DFT results

| formula | symmetry | method | result |
|---|---|---|---|
| V2Pd8Pt | C2/m | r²SCAN | principal EFG component V_zz at the V site 1.06 ×10²¹ V/m²; EFG asymmetry (V) 0.83; abs(C_Q) for V 1.33 MHz; highest nuclear quadrupole resonance frequency of vanadium 0.264 MHz |
| La6Bi5Te | C2/m | r²SCAN+rVV10 | 5d orbital population per La atom (occupied states) 2.0; 4f orbital population per La atom (occupied states) 0.2; normalized first moment of the occupied La 4f projected density of states about E_F -1.74 eV; 6s orbital population per Bi atom (occupied states) 1.6; normalized first moment of the occupied Bi 6s projected density of states about E_F -10.69 eV; 6p orbital population per Bi atom (occupied states) 3.7 |